Formula & Space group & System & Method & Remark & Result \\
\hline
wurtzite zinc oxide & No. 186 & complex formed by interstitial H and a Cu dopant on a Zn site (H_i–Cu_Zn), charge 0, Cs symmetry, local vibrational mode: the 3rd highest of 4, a bend or wag of H across its bond to O & DFT-r2SCAN & - & share of the mode's kinetic energy (on the defect's H) 0.89; share of the mode's kinetic energy (on an O 0.99 Å from the defect's H) 0.08; angle of the motion from the c axis (for the defect's H) 25 degrees \\
reaction Ni(dmap)* → Ni(CH3N(CH3)CH2C(CH3)O)* + H* on Al/Ni-terminated NiAl(110) & - & dmap: 1-dimethylamino-2-propoxide & harmonic transition-state theory on rev-vdW-DF2 & this method missed its lab check on barriers; the barrier may be too low, as DFT didn't follow the whole path & log10 of the forward rate constant in s⁻¹ (200 °C) 3.5; log10 of the forward rate constant in s⁻¹ (300 °C) 5.2; log10 of the forward rate constant in s⁻¹ (400 °C) 6.4; log10 of the backward rate constant in s⁻¹ (300 °C, per site at unit coverages) 9.6 \\
surface dissociation of adsorbed N2 to 2 adsorbed N atoms on the aluminum-terminated (110) facet of Al3Ta & - & - & optB88-vdW//rev-vdW-DF2 & the same calculation in rev-vdW-DF2 missed its lab check & activation barrier from the adsorbed reactant 0.13 eV; energy of the transition state relative to the gas-phase reactant -0.01 eV \\
gas-phase dissociation InH3(py)⁻ → InH2(py)⁻ (as loosely held pieces) + H & - & py: pyridine & ωB97M-V//ωB97X-D3(BJ) & not checked against measurements & dissociation energy at 0 K 2.71 eV \\
breaking of the Ge-O bond in a cluster model of SiGe oxide, Ge(OH)3-OSiH3, on reaction with H3PO4 in the aqueous phase & - & 3 further explicit waters, etchant at 1 mol/L, associative path & r2SCAN-D4/SMD//B3LYP-D4 & this method missed its lab check & Gibbs energy of the reactant complex relative to the separated reactants (25 °C) 7.7 kJ/mol; Gibbs energy of the first transition state relative to the separated reactants (Ge-O forms, 25 °C) 23.4 kJ/mol; Gibbs energy of the first intermediate relative to the separated reactants (adduct, 25 °C) 5.5 kJ/mol; Gibbs energy of the second transition state relative to the separated reactants (H transfer, 25 °C) 23.4 kJ/mol; Gibbs energy of the second intermediate relative to the separated reactants (adduct, 25 °C) 26.6 kJ/mol; Gibbs energy of the product complex relative to the separated reactants (25 °C) 15.0 kJ/mol \\
gas-phase abstraction from NbF5 by atomic hydrogen to form NbF4 and HF & - & - & ωB97M-V//ωB97X-D3(BJ) & this method missed its lab check on transition metals' reaction enthalpies & reaction enthalpy at 298 K -55.5 kJ/mol; Gibbs energy of reaction at 100 °C and 1 bar -75.1 kJ/mol; Gibbs energy of reaction at 200 °C and 1 bar -80.3 kJ/mol; Gibbs energy of reaction at 300 °C and 1 bar -85.3 kJ/mol; Gibbs energy of reaction at 400 °C and 1 bar -90.1 kJ/mol \\
niobium & No. 229 & C interstitial at the (112) coherent twin boundary, after sliding sideways from the ideal structure & DFT-r2SCAN & - & Bader charge of C (on the lowest site in the fault) -1.85 e; distance from C to its nearest atom (on the lowest site in the fault) 2.027 Å; Bader charge of C (far from the fault) -1.85 e; distance from C to its nearest atom (far from the fault) 2.042 Å; relaxation volume (far from the fault) 9.0 Å³ \\
a-SiO2 with a surface OH coverage of 4.1 per nm² & - & reaction O-H* + MoO2Cl2 → O-MoO2Cl* + HCl at a full inhibitor layer of ethanol (bound by EtOH + OH* → C2H5O* + H2O; 3.4 per nm²), 1.45 nm² cell, gas at 10 Pa & transition-state theory on ωB97M-V//r2SCAN+rVV10 & not checked against measurements; one patch of a glass that a learned potential made; the slab has a lower form; with estimated vibrations & log10 of the net rate per site in s⁻¹, ignoring competing reactions (250 °C) -7.0; log10 of the net rate per site in s⁻¹, ignoring competing reactions (400 °C) -5.7; log10 of the net rate per site in s⁻¹, ignoring competing reactions (550 °C) -4.8 \\